pristine Si(100) in the p(2×2) buckled-dimer reconstruction after an uptake of 1.7 Cl atoms nm⁻², recoil ejection of SiCl from the surface, 1.18 nm² cell, 0 K, one simulation of a 9.227 eV kick along the outward normal to the whole SiCl unit, which is anchored by 3 Si-Si bonds and whose Si sits 1.93 Å below the top atom / r²SCAN molecular dynamics / peak force opposing SiCl ejection: 4.54 eV/Å / vertical displacement of SiCl at maximum force: 1.09 angstrom / off-normal angle of the SiCl trajectory as it gets clear of the surface: 28 deg / lateral kinetic energy of SiCl as it clears the surface: 0.16 eV / kinetic energy of SiCl in its center-of-mass frame as it clears the surface: 0.54 eV / total kinetic energy of the slab atoms at the moment the SiCl comes clear: 1.05 eV